First-principles data

SrOs2O6 (P-31m) / r²SCAN / largest site-resolved magnetic moment: 1.19 μ_B / μ0M: 0.00 T / energetic preference for ferromagnetism over the lowest-lying alternative ordering: -249 meV per magnetic atom